DFT results

Within LAK, Mo4Ge3Sn in Amm2 (at 1 GPa) is found to have a V/N of 21.1 Å³ per atom.
Within GGA-PBEsol, Sn3MgN4 in Pm-3m, no. 221 is found to have a V/N of 12.7 Å³ per atom.